Computed values

With r2SCAN meta-GGA, we obtain for LaRuZn₃ (space group P2₁/m) a mean interband ε2 from 800 to 2500 nm of 32.